Calculated properties

In₂BiSbS₂ [Cm, No. 8] by rev-vdW-DF2 (remark: doubtful: it includes the strain energy of another functional's geometry) => ΔH_mix relative to InSbS (C2/m) and InBiS (C2/m) 0.418 meV atom⁻¹